Simulation summary

Compound	Theory	Remark	Result
V_O in a-In-Ga-Zn-O (In:Ga:Zn = 1:1:2)	r2SCAN	a learned potential made the glass; not checked against measurements; the RPA puts such levels lower in energy	SD over samples of the (+2/0) charge-transition level between the most stable sites of each charge 0.14 eV
H_i in a-Ga₂O₃	HSE06	a learned potential made the glass; not checked against measurements; the RPA puts such levels lower in energy	standard deviation σ over samples of the transition energy level ε(+1/-1), based on the energetically preferred site of each charge state, with q = -1 limited to hydride geometries 0.18 eV; SD over samples of the (+1/-1) charge-transition level between the most stable sites of each charge 0.15 eV
H interstitial in amorphous In-Ga-Zn-O (In:Ga:Zn = 2:2:1)	HSE06 (relaxed in HSE06)	a learned potential made the glass; not checked against measurements; the RPA puts such levels lower in energy; some of its traps are shallow in r2SCAN, and may ionise in a larger cell	SD over samples of the (+1/-1) charge-transition level between the most stable sites of each charge 0.22 eV
vacant O site in amorphous In–Ga oxide (In:Ga = 3:1)	DD-PBE0	a learned potential made the glass; not checked against measurements; some of its traps are shallow in r2SCAN, and may ionise in a larger cell	SD over samples of the (+2/0) charge-transition level between the most stable sites of each charge 0.12 eV
H_i defect in amorphous In-Zn oxide, cation ratio In:Zn = 1:3	HSE06	a learned potential made the glass; not checked against measurements; the RPA puts such levels lower in energy; some of its traps are shallow in r2SCAN, and may ionise in a larger cell	SD over samples of the (+1/-1) charge-transition level between the most stable sites of each charge 0.22 eV
H interstitial in amorphous In-Ga-Zn-O (In:Ga:Zn = 2:1:1)	HSE06 (relaxed in HSE06)	a learned potential made the glass; not checked against measurements; the RPA puts such levels lower in energy	standard deviation σ over samples of the transition energy level ε(+1/-1), based on the energetically preferred site of each charge state, with q = -1 limited to hydride geometries 0.10 eV
H_i defect in amorphous In-Ga oxide, cation ratio In:Ga = 2:1	HSE06 (relaxed in HSE06)	a learned potential made the glass; not checked against measurements; the RPA puts such levels lower in energy; some of its traps are shallow in r2SCAN, and may ionise in a larger cell	SD over samples of the (+1/-1) charge-transition level between the most stable sites of each charge 0.15 eV
low-density a-InGaZnO₄ containing one V_O, ρ = 4.75 g cm⁻³	HISS	a learned potential made the glass; not checked against measurements	SD over samples of the (+2/0) charge-transition level between the most stable sites of each charge 0.10 eV
interstitial H in amorphous In-Ga-Zn oxide (In:Ga:Zn = 2:1:2)	DD-PBE0	a learned potential made the glass; not checked against measurements	standard deviation σ over samples of the transition energy level ε(+1/-1), based on the energetically preferred site of each charge state, with q = -1 limited to hydride geometries 0.07 eV
H_i defect in amorphous In-Ga oxide, cation ratio In:Ga = 1:5	DD-PBE0	a learned potential made the glass; not checked against measurements	standard deviation σ over samples of the transition energy level ε(+1/-1), based on the energetically preferred site of each charge state, with q = -1 limited to hydride geometries 0.19 eV; SD over samples of the (+1/-1) charge-transition level between the most stable sites of each charge 0.20 eV
interstitial H in amorphous In-Ga-Zn oxide (In:Ga:Zn = 5:1:3)	DD-PBE0	a learned potential made the glass; not checked against measurements; some of its traps are shallow in r2SCAN, and may ionise in a larger cell	SD over samples of the (+1/-1) charge-transition level between the most stable sites of each charge 0.10 eV
interstitial H in amorphous Ga-Zn oxide (Ga:Zn = 1:5)	HSE06 (relaxed in HSE06)	a learned potential made the glass; not checked against measurements; the RPA puts such levels lower in energy; some of its traps are shallow in r2SCAN, and may ionise in a larger cell	SD over samples of the (+1/-1) charge-transition level between the most stable sites of each charge 0.12 eV
H_i defect in amorphous In-Ga oxide, cation ratio In:Ga = 1:1	r2SCAN	a learned potential made the glass; not checked against measurements; the RPA puts such levels lower in energy	standard deviation σ over samples of the transition energy level ε(+1/-1), based on the energetically preferred site of each charge state, with q = -1 limited to hydride geometries 0.07 eV
vacant O site in amorphous In–Zn oxide (In:Zn = 1:5)	HSE06	a learned potential made the glass; not checked against measurements; the RPA puts such levels lower in energy; some of its traps are shallow in r2SCAN, and may ionise in a larger cell	SD over samples of the (+2/0) charge-transition level between the most stable sites of each charge 0.20 eV
an O vacancy in amorphous In-Ga-Zn oxide (In:Ga:Zn = 3:1:1)	HSE06	a learned potential made the glass; not checked against measurements; the RPA puts such levels lower in energy; some of its traps are shallow in r2SCAN, and may ionise in a larger cell	SD over samples of the (+2/0) charge-transition level between the most stable sites of each charge 0.23 eV
V_O in a-In-Ga-Zn-O (In:Ga:Zn = 1:3:6)	HSE06	a learned potential made the glass; not checked against measurements; the RPA puts such levels lower in energy	SD over samples of the (+2/0) charge-transition level between the most stable sites of each charge 0.12 eV
vacant O site in amorphous In–Zn oxide (In:Zn = 1:1)	DD-PBE0	a learned potential made the glass; not checked against measurements; some of its traps are shallow in r2SCAN, and may ionise in a larger cell	SD over samples of the (+2/0) charge-transition level between the most stable sites of each charge 0.12 eV
H interstitial in amorphous In-Ga-Zn-O (In:Ga:Zn = 5:1:6)	DD-PBE0	a learned potential made the glass; not checked against measurements; some of its traps are shallow in r2SCAN, and may ionise in a larger cell	SD over samples of the (+1/-1) charge-transition level between the most stable sites of each charge 0.12 eV
interstitial H in amorphous In-Zn oxide (In:Zn = 2:1)	HSE06 (relaxed in HSE06)	a learned potential made the glass; not checked against measurements; the RPA puts such levels lower in energy; some of its traps are shallow in r2SCAN, and may ionise in a larger cell	SD over samples of the (+1/-1) charge-transition level between the most stable sites of each charge 0.12 eV
H interstitial in amorphous In-Ga-Zn-O (In:Ga:Zn = 1:3:2)	HSE06	a learned potential made the glass; not checked against measurements; the RPA puts such levels lower in energy	standard deviation σ over samples of the transition energy level ε(+1/-1), based on the energetically preferred site of each charge state, with q = -1 limited to hydride geometries 0.15 eV
H_i defect in amorphous Ga-Zn oxide, cation ratio Ga:Zn = 1:1	r2SCAN	a learned potential made the glass; not checked against measurements; the RPA puts such levels lower in energy	standard deviation σ over samples of the transition energy level ε(+1/-1), based on the energetically preferred site of each charge state, with q = -1 limited to hydride geometries 0.13 eV; SD over samples of the (+1/-1) charge-transition level between the most stable sites of each charge 0.14 eV